* tetragonal HgCs2F5 (P4/mmm), neutral F vacancy defect (6-fold site), relative to the pure elements, supercell of 32 atoms: LDA formation energy E_f 1.54 eV
* NiCl2 (P63mc), sheet, 1 layer: HISS valence band maximum below the vacuum level 8.81 eV
* trigonal Ir2Ba4O9 (P-3m1), Br dopant on an O site (5-fold site), 1-in-18 replacement: r2SCAN lattice constant a 5.883 Å, unit cell dimension c 8.324 Å, avg. dopant–NN distance 2.543 Å, atomic volume change ΔΩ/Ω0 3.920 %
* orthorhombic TiBaO3, Cr dopant on a Ti site, 1-in-8 replacement: r2SCAN net spin magnetization integrated over the cell 2 μB, maximum spin magnetic moment on a single atom 1.716 μB
* monoclinic W4Te3S5 (Cm): r2SCAN+rVV10 modulus of rigidity (Hill average) 35.08 GPa, isotropic Young's modulus in the Voigt–Reuss–Hill (VRH) scheme 84.93 GPa, ΔE_mix vs. P63/mmc WS2 and P63/mmc WTe2 28.61 meV atom⁻¹, ν (Hill average) 0.211
* cubic CuPt7 (Fm-3m), Na dopant on a Pt site (next to 12 Pt), 1-in-28 replacement: r2SCAN N(E) within ~0.4 eV of EF 1.039 states/eV per atom
* trigonal Al2Ga6AsSb7 (P3m1), neutral Ga vacancy defect (site 5 of 6), 48-atom simulation cell: PBEsol (remark: doubtful: the moment doesn't fit the electron count, so bands are partly filled on this k-mesh) net spin magnetization integrated over the cell 0.711 μB, maximum spin magnetic moment on a single atom 0.143 μB
* eulytite (Bi4Si3O12), H dopant on an O site, 1-in-24 replacement: r2SCAN+D4 net spin magnetization integrated over the cell 1 μB, maximum spin magnetic moment on a single atom 0.185 μB
* rhombohedral FeNi3 (R-3m): PBEsol N(E) within ~0.2 eV of EF 1.204 states/eV per atom, Fermi-surface average of vF 2.713 10⁵ m/s, near-EF spin polarization -64.26 %, maximum spin magnetic moment on a single atom 2.472 μB; vs measured: FeNi3 (Cu3Au type, Pm-3m): ordered moment 2.97 μB (for Fe, ordered, neutron diffraction)
* monoclinic MoWS3Se (Cm), two-dimensional structure, layer count 2: r2SCAN+D3(BJ) theoretical band-gap energy 1.06 eV
* monoclinic VTi2N3 (P21/m): PET-OMAD-S (machine-learned potential) (remark: without LO-TO splitting) ω_max(Γ) 610 1/cm
* tetragonal SnPd2La2 (P4/mbm), (100) face, film thickness 11.7 Å: r2SCAN ⟨dNN⟩ 2.918 Å, geometric slab thickness excluding atomic radii 10.32 Å, separation of the closest pair of atoms 2.779 Å